1. orthorhombic Zr₂MnIr₂NiAl₂ in Fmm2, orthorhombic: MACE-MPA-0 (machine-learned potential) Hill-averaged shear modulus G_H 52.94 GPa, E_VRH 142.8 GPa, Poisson's ratio (Voigt–Reuss–Hill average) 0.349, polycrystalline P-wave velocity 4.786 km/s, S-wave velocity of the polycrystalline material 2.307 km/s, θ_D from the mean sound velocity 310.8 K
2. monoclinic Hg₂Ge₂PAs₃ in C2, monoclinic, C2 order with 42% unlike pairs: SevenNet-l3i5 (machine-learned potential) Hill-averaged shear modulus G_H 18.26 GPa, E_VRH 49.61 GPa, ω_max(Γ) of the simulation cell 301.5 cm⁻¹, ΔE relative to the C2 ordered structure (50% unlike pairs) 3.550 meV/atom, Poisson's ratio (Voigt–Reuss–Hill average) 0.358, polycrystalline P-wave velocity 3.579 km/s
3. tetragonal LiAgScAlS₄ in I4̄, tetragonal: PET-OMat-S (machine-learned potential) Hill-averaged shear modulus G_H 13.72 GPa, E_VRH 37.53 GPa, elastic stiffness c11 60.23 GPa, elastic stiffness c12 42.97 GPa, elastic stiffness c13 40.73 GPa, elastic stiffness c33 57.56 GPa
4. tetragonal V₅MnFe₄ in P4/mmm, tetragonal: PET-OMat-S (machine-learned potential) Hill-averaged shear modulus G_H 69.45 GPa, E_VRH 187.3 GPa, elastic stiffness c11 285.7 GPa, elastic stiffness c12 165.4 GPa, elastic stiffness c13 169.8 GPa, elastic stiffness c33 276.8 GPa
5. hexagonal RbYbSe₂ in P6₃/mmc, hexagonal: DFT-PBEsol (remark: 4f levels left out) Hill-averaged shear modulus G_H 25.19 GPa, E_VRH 62.69 GPa, elastic stiffness c11 74.80 GPa, elastic stiffness c12 25.28 GPa, elastic stiffness c13 23.17 GPa
6. tetragonal Ag₂InGaS₄ in I4̄2m, tetragonal: DFT-PBEsol Hill-averaged shear modulus G_H 19.08 GPa, E_VRH 52.34 GPa, elastic stiffness c11 80.51 GPa, elastic stiffness c12 60.87 GPa, elastic stiffness c13 60.27 GPa
7. tetragonal NbRh₂ in I4/mmm, tetragonal: MACE-MPA-0 (machine-learned potential) Hill-averaged shear modulus G_H 74.20 GPa, E_VRH 200.0 GPa, elastic stiffness c11 309.0 GPa, elastic stiffness c12 126.7 GPa, elastic stiffness c13 192.7 GPa, elastic stiffness c33 361.5 GPa
8. triclinic Na₂ZnBr₂I₂ in P1, triclinic: DFT-PBEsol Hill-averaged shear modulus G_H 1.99 GPa, E_VRH 5.45 GPa, Poisson's ratio (Voigt–Reuss–Hill average) 0.368, polycrystalline P-wave velocity 1.664 km/s, S-wave velocity of the polycrystalline material 0.761 km/s
9. monoclinic Pb₂Ge₃O₈ in C2/m, monoclinic: SevenNet-l3i5 (machine-learned potential) Hill-averaged shear modulus G_H 27.36 GPa, E_VRH 70.01 GPa, Poisson's ratio (Voigt–Reuss–Hill average) 0.279, polycrystalline P-wave velocity 3.630 km/s, S-wave velocity of the polycrystalline material 2.008 km/s, θ_D from the mean sound velocity 274.4 K
10. CrHf2NbN4 in C2/m: MACE-MPA-0 (machine-learned potential) Hill-averaged shear modulus G_H 88.83 GPa, E_VRH 233.6 GPa, Poisson's ratio (Voigt–Reuss–Hill average) 0.315, polycrystalline P-wave velocity 5.547 km/s, S-wave velocity of the polycrystalline material 2.882 km/s, θ_D from the mean sound velocity 434.1 K
11. MoRuCo in P63/mmc: PET-OMat-S (machine-learned potential) Hill-averaged shear modulus G_H 135.8 GPa, E_VRH 348.5 GPa, elastic stiffness c11 493.9 GPa, elastic stiffness c12 204.5 GPa, elastic stiffness c13 135.3 GPa, elastic stiffness c33 478.2 GPa
12. monoclinic AuS in P2₁/c, monoclinic: DFT (LDA) (remark: doubtful: it relaxed to a cell whose proportions differ from the given one's by over 8%) Hill-averaged shear modulus G_H 15.61 GPa, E_VRH 43.86 GPa, Poisson's ratio (Voigt–Reuss–Hill average) 0.405, polycrystalline P-wave velocity 3.081 km/s, S-wave velocity of the polycrystalline material 1.232 km/s, θ_D from the mean sound velocity 157.1 K
13. tetragonal TiMnIrCu in P4₂/mmc, tetragonal: PET-OMat-S (machine-learned potential) Hill-averaged shear modulus G_H 76.84 GPa, E_VRH 198.9 GPa, elastic stiffness c11 213.6 GPa, elastic stiffness c12 118.1 GPa, elastic stiffness c13 131.3 GPa, elastic stiffness c33 274.8 GPa
14. tetragonal LaCoGe in I4₁md, tetragonal: SevenNet-l3i5 (machine-learned potential) Hill-averaged shear modulus G_H 14.91 GPa, E_VRH 42.42 GPa, elastic stiffness c11 109.7 GPa, elastic stiffness c12 77.45 GPa, elastic stiffness c13 86.80 GPa, elastic stiffness c33 102.3 GPa
15. tetragonal CuIn₂S₄ in I4̄, tetragonal: MACE-MPA-0 (machine-learned potential) Hill-averaged shear modulus G_H 9.39 GPa, E_VRH 23.69 GPa, elastic stiffness c11 19.77 GPa, elastic stiffness c12 16.60 GPa, elastic stiffness c13 12.12 GPa, elastic stiffness c33 27.95 GPa
16. trigonal Co₃CuInBi in P3m1, trigonal: PET-OMat-S (machine-learned potential) Hill-averaged shear modulus G_H 26.63 GPa, E_VRH 74.48 GPa, elastic stiffness c11 183.5 GPa, elastic stiffness c12 103.9 GPa, elastic stiffness c13 83.89 GPa, elastic stiffness c33 187.9 GPa
17. tetragonal Ca₂GeO₄ in I4/mmm, tetragonal, at 16 GPa: DFT-PBEsol Hill-averaged shear modulus G_H 110.8 GPa, E_VRH 284.4 GPa, elastic stiffness c11 377.5 GPa, elastic stiffness c12 108.5 GPa, elastic stiffness c13 147.1 GPa
18. IrAlF6 in R-3: PET-OMat-S (machine-learned potential) Hill-averaged shear modulus G_H 37.83 GPa, E_VRH 86.74 GPa, elastic stiffness c11 83.99 GPa, elastic stiffness c12 -9.50 GPa, elastic stiffness c13 37.69 GPa, elastic stiffness c33 101.0 GPa
19. orthorhombic WMn₂InB₄ in Pmmm, orthorhombic: PET-OMat-S (machine-learned potential) Hill-averaged shear modulus G_H 67.36 GPa, E_VRH 178.7 GPa, Poisson's ratio (Voigt–Reuss–Hill average) 0.327, polycrystalline P-wave velocity 5.303 km/s, S-wave velocity of the polycrystalline material 2.690 km/s, θ_D from the mean sound velocity 415.6 K
20. monoclinic Zr₃PdNi₃As₄ in Pm, monoclinic: PET-OMat-S (machine-learned potential) Hill-averaged shear modulus G_H 62.09 GPa, E_VRH 160.9 GPa, Poisson's ratio (Voigt–Reuss–Hill average) 0.295, polycrystalline P-wave velocity 5.281 km/s, S-wave velocity of the polycrystalline material 2.845 km/s, θ_D from the mean sound velocity 368.9 K
21. cubic LaHg₂Cd in Fm3̄m, cubic: DFT-PBEsol Hill-averaged shear modulus G_H 20.45 GPa, E_VRH 55.82 GPa, elastic stiffness c11 89.63 GPa, elastic stiffness c12 58.34 GPa, elastic stiffness c44 24.47 GPa, Poisson's ratio (Voigt–Reuss–Hill average) 0.365
22. CsCl-type NiTi, at 16 GPa: SevenNet-l3i5 (machine-learned potential) Hill-averaged shear modulus G_H 28.88 GPa, E_VRH 83.57 GPa, elastic stiffness c11 273.3 GPa, elastic stiffness c12 256.8 GPa, elastic stiffness c44 61.96 GPa, Poisson's ratio (Voigt–Reuss–Hill average) 0.447 [lab value: NiTi (B2, Pm-3m) at ambient pressure: C11 = 180 GPa, C12 = 150 GPa, C44 = 40 GPa; NiTi (austenite, Pm-3m) at ambient pressure: Young's modulus = 83 GPa (approximate value), Poisson's ratio = 0.33 (typical value for wire); NiTi (phase not stated) at ambient pressure: shear modulus = 27 GPa (parent (austenite) phase)]
23. monoclinic V₂GaO₆ in C2/m, monoclinic: SevenNet-l3i5 (machine-learned potential) Hill-averaged shear modulus G_H 47.21 GPa, E_VRH 125.5 GPa, Poisson's ratio (Voigt–Reuss–Hill average) 0.329, polycrystalline P-wave velocity 6.428 km/s, S-wave velocity of the polycrystalline material 3.244 km/s, θ_D from the mean sound velocity 486.8 K
24. SrCaW2O8 in I-4: PET-MAD-S 1.6 (machine-learned potential) Hill-averaged shear modulus G_H 36.24 GPa, E_VRH 94.84 GPa, elastic stiffness c11 138.4 GPa, elastic stiffness c12 68.31 GPa, elastic stiffness c13 52.40 GPa, elastic stiffness c33 123.5 GPa